A neutral Cs vacancy (8-fold site) in Cs3AgF4 (Immm) (32-atom cell, from the pure elements) was studied in DFT (PBEsol), where its defect formation energy equals 3.86 eV. Within r²SCAN+D3(BJ), neutral Va<sub>Ga</sub> (site 5 of 8) in Ga<sub>8</sub>PAs<sub>4</sub>Sb<sub>3</sub> (#8) (32-atom cell, μ<sub>i</sub> = μ<sub>i</sub>(pure element)) (remark: doubtful) is found to have a defect formation energy of 2.64 eV. Neutral Va<sub>Ti</sub> in AlZnTi<sub>2</sub> (#123) (32-atom cell, μ<sub>i</sub> = μ<sub>i</sub>(pure element)) was studied in HSE06 hybrid DFT (remark: doubtful: it includes the strain energy of another functional's geometry), where its defect formation energy equals 1.88 eV. A neutral O vacancy in ZnBi2O6 (P-31m) (27-atom cell, from the pure elements) was studied in SOGGA (remark: doubtful: it includes the strain energy of another functional's geometry), where its defect formation energy equals 0.54 eV. Within PET-MAD-S 1.6 (machine-learned potential), neutral Zr<sub>i</sub> in InZr<sub>4</sub>N (#10) (24-atom cell, μ<sub>i</sub> = μ<sub>i</sub>(pure element)) is found to have a defect formation energy of 4.72 eV. Neutral Va<sub>Pt</sub> (next to 8 Pt and 4 Sb) in Pt<sub>6</sub>CrSb (#123) (32-atom cell, μ<sub>i</sub> = μ<sub>i</sub>(pure element)) was studied in HSE06 hybrid DFT (remark: doubtful: it includes the strain energy of another functional's geometry), where its defect formation energy equals 0.51 eV. Neutral Pt<sub>Te</sub> in PtSTe (#12) (36-atom cell, μ<sub>i</sub> = μ<sub>i</sub>(pure element)) was studied in HSE06 hybrid DFT (remark: doubtful: it includes the strain energy of another functional's geometry), where its defect formation energy equals 1.27 eV. Within SevenNet-l3i5 (machine-learned potential), neutral Va<sub>Al</sub> in Al<sub>2</sub>Au<sub>8</sub>Mg (#2) (33-atom cell, μ<sub>i</sub> = μ<sub>i</sub>(pure element)) is found to have a defect formation energy of 1.49 eV. Within r2SCAN meta-GGA, neutral Va<sub>Cu</sub> in Cu<sub>2</sub>Au<sub>7</sub> (#189) (27-atom host supercell, Au-rich regime) is found to have a defect formation energy of 0.40 eV. Neutral F<sub>i</sub> in BaO<sub>2</sub>F (#160) (32-atom cell, μ<sub>i</sub> = μ<sub>i</sub>(pure element)) was studied in r2SCAN meta-GGA, where its defect formation energy equals -2.12 eV. Neutral Pt<sub>Ge</sub> (site 1 of 2) in platinum digermanide (PtGe<sub>2</sub>) (#2) (36-atom host supercell, Ge-rich regime) was studied in optB88-vdW (remark: doubtful: it includes the strain energy of another functional's geometry), where its defect formation energy equals 2.00 eV. Neutral Va<sub>Si</sub> (next to 2 Ge, 1 Si and 1 Sn) in Si<sub>4</sub>Ge<sub>3</sub>Sn (#38) (32-atom cell, μ<sub>i</sub> = μ<sub>i</sub>(pure element)) was studied in GAM (remark: doubtful: it includes the strain energy of another functional's geometry), where its defect formation energy equals 0.88 eV. A neutral As vacancy (site 1 of 5) in InGa6P2As5 (Imm2) (28-atom cell, from the pure elements) was studied in vdW-DF2 (remark: doubtful: it includes the strain energy of another functional's geometry), where its defect formation energy equals 1.06 eV. Neutral Va<sub>In</sub> in Al<sub>3</sub>InP<sub>3</sub>Sb (#160) (32-atom cell, μ<sub>i</sub> = μ<sub>i</sub>(pure element)) was studied in vdW-DF2 (remark: doubtful: it includes the strain energy of another functional's geometry), where its defect formation energy equals 2.15 eV. Within DFT (PBEsol), neutral Va<sub>I</sub> (5-fold site) in MgLi<sub>2</sub>I<sub>4</sub> (#65) (42-atom cell, μ<sub>i</sub> = μ<sub>i</sub>(pure element)) is found to have a defect formation energy of 3.53 eV. Within HSE06 hybrid DFT, neutral Va<sub>Pd</sub> in Cu<sub>4</sub>Pd<sub>2</sub>Ca<sub>2</sub>P<sub>5</sub> (#139) (26-atom cell, μ<sub>i</sub> = μ<sub>i</sub>(pure element)) (remark: doubtful: it includes the strain energy of another functional's geometry) is found to have a defect formation energy of 1.20 eV.